Crystal	Space group	Case	Method	Remark	Density of states within about 0.4 eV of the Fermi level [states/eV per atom]
Ba5SnGe2	Fmmm	Ca substituting for Ba (14-fold site), 1 in 20	HSE06	-	0.260
AuAg5Zn6	No. 2	-	rev-vdW-DF2	doubtful: the k-mesh, or the interpolation on it, may be too coarse	0.232
PdNb2Se6	No. 12	Sb_Se (site 2 of 3), site fraction 1/30	r2SCAN	-	0.240
InAlAsSb	No. 59	neutral Al_Sb, 32 atoms/cell	WC	-	0.390
In8N3As5	No. 119	-	HSEsol	-	0.130
Zr2PtPdGa2	No. 187	-	r2SCAN+SOC	-	0.599
Zr6NiGa2	No. 189	neutral Ga_i, 27 atoms/cell	r2SCAN	-	0.887
Y8CTe4Se3	No. 166	neutral C_Se, 32 atoms/cell	HSE06	-	0.286